crystal  symmetry  functional  D(E) averaged from about 0.4 eV below to about 0.4 eV above EF [states/eV per atom]
Pt3In4  No. 166  rVV10  0.424